Computed values

the GdZnPO(11-20) surface (R-3m, No. 166) (7.8 Å thin film) was studied in HSE06 hybrid DFT, where its theoretical band gap equals 2.07 eV.
The (11-20) surface of Mo4C3 (R3m) (6.0 Å film) was studied in r2SCAN meta-GGA, where its theoretical band gap equals 0.00 eV.
Within DFT-LDA, the (11-20) surface of Al2B2P3Sb (R3m) (7.3 Å film) is found to have a theoretical band gap of 0.59 eV.
Within BEEF-vdW, the Sc<sub>6</sub>Ge<sub>2</sub>PTe<sub>3</sub>(010) surface (C2/m, No. 12) (17.7 Å thin film) is found to have a theoretical band gap of 0.00 eV.
Within HSE06 hybrid DFT, Ge<sub>2</sub>TiSiO<sub>8</sub> (Pmmm, No. 47) is found to have a theoretical band gap of 3.08 eV.
The (010) surface of K4ThO4 (C2/m) (7.5 Å film) was studied in HSE06 hybrid DFT, where its theoretical band gap equals 2.25 eV.
Within HSE06 hybrid DFT, ZrPdAg (P6<sub>3</sub>/mmc, No. 194) is found to have a theoretical band gap of 0.00 eV.
the Ag<sub>2</sub>In<sub>3</sub>Bi(110) surface (Fmm2, No. 42) (7.4 Å thin film) was studied in GGA-PBEsol, where its theoretical band gap equals 0.00 eV.
Within B3LYP, Na<sub>3</sub>CuHg<sub>2</sub>Ge<sub>2</sub>S<sub>8</sub> (C2, No. 5) is found to have a theoretical band gap of 2.01 eV.
Within HSE06 hybrid DFT, the (110) surface of TaMn2Si (Fm-3m) (4.1 Å film) is found to have a theoretical band gap of 0.00 eV.
Within HSE12, the NaHgSe(010) surface (C2/m, No. 12) (5.4 Å thin film) is found to have a theoretical band gap of 3.07 eV.
Within rVV10, ZrSn2Se6 (P-31m) (remark: doubtful: it relaxed to a cell whose proportions differ from the given one's by over 8%) is found to have a theoretical band gap of 0.00 eV.
the InGa<sub>4</sub>AsSb<sub>4</sub>(11-20) surface (R3m, No. 160) (6.5 Å thin film) was studied in HSE06 hybrid DFT, where its theoretical band gap equals 0.64 eV.
Within HSE06 hybrid DFT, SrPtCuAs<sub>2</sub> (P4/nmm, No. 129) is found to have a theoretical band gap of 0.00 eV.
Within HSE06 hybrid DFT, GeSb2Te4 (Cm) is found to have a theoretical band gap of 0.36 eV.
the ScZnSn(001) surface (Pnma, No. 62) (12.3 Å thin film) was studied in HSE06 hybrid DFT, where its theoretical band gap equals 0.00 eV.
Within GGA-PBEsol, the (001) surface of CaV2O6 (C2/c) (11.1 Å film) is found to have a theoretical band gap of 2.57 eV.
Within TM, the (001) surface of Ti2Mo (I4/mmm) (18.9 Å film) is found to have a theoretical band gap of 0.00 eV.
Within HSE06 hybrid DFT, NaTbS2 (R-3m) (remark: doubtful: the k-points may have missed a band edge, or a crossing of bands) is found to have a theoretical band gap of 3.08 eV.
Ge<sub>11</sub>C (C2, No. 5) was studied in GGA-PBEsol, where its theoretical band gap equals 0.00 eV.
Within GGA-PBEsol, the RbCuCl<sub>3</sub>(100) surface (I4/mcm, No. 140) (7.0 Å thin film) is found to have a theoretical band gap of 0.00 eV.
Sr2AsCl (R-3m) was studied in HSE06 hybrid DFT, where its theoretical band gap equals 2.05 eV.
Within HISS+SOC, the (10-10) surface of Cs2PbF6 (P-3m1) (11.1 Å film) is found to have a theoretical band gap of 6.87 eV.
Within HSE06 hybrid DFT, the MnP-type IrSi(110) surface (5.6 Å thin film) is found to have a theoretical band gap of 0.00 eV.
Within HSE06 hybrid DFT, NiAgCu2 (R-3m) is found to have a theoretical band gap of 0.00 eV.
Within DFT-LDA, the Ca<sub>3</sub>ZnAl<sub>3</sub>Sn<sub>2</sub>(10-10) surface (P-62m, No. 189) (6.3 Å thin film) is found to have a theoretical band gap of 0.00 eV.
The (010) surface of Sc3CoCu2 (Cmmm) (6.7 Å film) was studied in HSE06 hybrid DFT, where its theoretical band gap equals 0.00 eV.
Within HISS, HgPtCl6 (C2/m) is found to have a theoretical band gap of 3.21 eV.
Al5P2Sb3 (Imm2) was studied in HSE06 hybrid DFT, where its theoretical band gap equals 1.35 eV.
Within HSE06 hybrid DFT, V<sub>7</sub>Si (I4/mmm, No. 139) is found to have a theoretical band gap of 0.00 eV.
the Sc<sub>3</sub>Rh<sub>4</sub>Cu(10-10) surface (R-3m, No. 166) (6.4 Å thin film) was studied in GGA-PBEsol, where its theoretical band gap equals 0.00 eV.
The (001) surface of Na4SnSe4 (P-421c) (14.5 Å film) was studied in HSE06 hybrid DFT, where its theoretical band gap equals 2.56 eV. As measured, bulk Na4SnSe4 (tetragonal) has a band gap of 2.17 eV (single crystal).